HSE06 gives a MgPbS$_{2}$(11$\bar{2}$0) slab (R$\bar{3}$m) (3.9 Å film) a γ$_{surf}$ of 0.21 J/m^2.

r2SCAN predicts that Cd on the Ru site in L12 NbRu$_{3}$ (1 in 24) (remark: doubtful) has a substitutional energy of 0.71 eV.

r2SCAN gives Zn on the Ag site in Ca$_{3}$Ag$_{3}$As$_{2}$Sb (P31m) (1 in 18) a calculated ε(lowest unoccupied) − ε(highest occupied) of 0.000 eV.

TM gives Tl$_{2}$ZrBr$_{6}$ (C2/m) a hole effective mass (harmonic mean over directions) of 1.573 m_e.

r2SCAN predicts that a neutral Ti vacancy defect (site 2 of 2) in Ti$_{4}$BiN$_{2}$S (P$\bar{6}$m2) (32-atom cell) has a mean density of states in a window of roughly ±0.4 eV centred on E$_{F}$ of 0.519 states/eV per atom.

r2SCAN+rVV10 predicts that the (110) surface of Y2IrNi (Amm2) (8.4 Å film) has a mean density of states in a window of roughly ±0.2 eV centred on E$_{F}$ of 0.495 states/eV per atom.

PET-OMat-S (machine-learned potential) predicts that a Fe$_{5}$CoNi$_{4}$(110) slab (P4/mmm) (7.0 Å film) has a γ$_{surf}$ of 2.47 J/m^2.

HSE06 predicts that S on the N site (site 2 of 2) in Nb$_{4}$Cr$_{4}$CN$_{3}$ (Amm2) (1 in 6) has a substitutional energy of 3.12 eV.